Calculations on Si on Al's site next to Zr on Al's site in α-Al2O3 [R-3c] (charge -1, spin 1/2, about C1 symmetry, nucleus: Al with 6 O at 1.71 to 2.15 Å, 3.38 Å from the atom with the most spin) with hybrid DFT (HSE06) (remark: this charge is never the stable one; the isotropic part lacks core polarization) yield a ²⁷Al isotropic hyperfine coupling constant of 16.5 MHz and an axial part b of the aluminum-27 hyperfine interaction (A∥ = A_iso + 2b) of 1.03 MHz. With hybrid DFT (HSE06), we obtain for Mg on Al's site next to a vacancy of Al in wurtzite AlN [P63mc] (charge 0, spin 1, about Cs symmetry, nucleus: Al with 4 N at 1.83 to 1.89 Å, 1.89 Å from the atom with the most spin, mean of 2 alike) (remark: the ground state is unsure; may be spin-contaminated; the isotropic part lacks core polarization) a ²⁷Al isotropic hyperfine coupling constant of -13.8 MHz and an axial part b of the aluminum-27 hyperfine interaction (A∥ = A_iso + 2b) of 0.64 MHz.